hardystonite (ZnCa2Si2O7) by r²SCAN → clamped-ion dielectric permittivity ε(∞) 2.88, frequency of the lowest-lying optic mode at the zone centre 55 1/cm, highest phonon frequency at Γ with the non-analytical term correction 1091 1/cm
Hf7MgSrO16 (No. 1) by PBE0 → clamped-ion dielectric permittivity ε(∞) 3.94, frequency of the lowest-lying optic mode at the zone centre 83 1/cm, highest phonon frequency at Γ with the non-analytical term correction 819 1/cm
fergusonite TaGdO4 (No. 15) by HSE06, on the structure from r2SCAN → clamped-ion dielectric permittivity ε(∞) 4.15
Cd3SiO5 (P4/nmm) by r²SCAN → clamped-ion dielectric permittivity ε(∞) 4.03, frequency of the lowest-lying optic mode at the zone centre 44 1/cm, highest phonon frequency at Γ with the non-analytical term correction 1012 1/cm
Mg2GeSiN4 (No. 31) by HSE → clamped-ion dielectric permittivity ε(∞) 4.26, frequency of the lowest-lying optic mode at the zone centre 169 1/cm, highest phonon frequency at Γ with the non-analytical term correction 973 1/cm
Ag2Te4O11 (No. 2) by HSE → clamped-ion dielectric permittivity ε(∞) 4.67, frequency of the lowest-lying optic mode at the zone centre 39 1/cm, highest phonon frequency at Γ with the non-analytical term correction 821 1/cm
TiZr3O8 (No. 121) by r²SCAN → clamped-ion dielectric permittivity ε(∞) 5.25, frequency of the lowest-lying optic mode at the zone centre 103 1/cm, highest phonon frequency at Γ with the non-analytical term correction 799 1/cm
PbSnB2O6 (No. 148) by r²SCAN → clamped-ion dielectric permittivity ε(∞) 3.70, frequency of the lowest-lying optic mode at the zone centre 83 1/cm, highest phonon frequency at Γ with the non-analytical term correction 1367 1/cm
Fe4SmLa3O12 (No. 6) by HSE06, on the structure from r2SCAN+U → clamped-ion dielectric permittivity ε(∞) 5.19
Zn2BaSi2O7 (No. 63) by r²SCAN → clamped-ion dielectric permittivity ε(∞) 2.88, frequency of the lowest-lying optic mode at the zone centre 62 1/cm, highest phonon frequency at Γ with the non-analytical term correction 1063 1/cm
W2Ba3O9 (No. 167) by HSE → clamped-ion dielectric permittivity ε(∞) 3.69, frequency of the lowest-lying optic mode at the zone centre 32 1/cm, highest phonon frequency at Γ with the non-analytical term correction 889 1/cm
GaInO2 (No. 61) by r²SCAN → clamped-ion dielectric permittivity ε(∞) 7.36, frequency of the lowest-lying optic mode at the zone centre -29 1/cm, highest phonon frequency at Γ with the non-analytical term correction 805 1/cm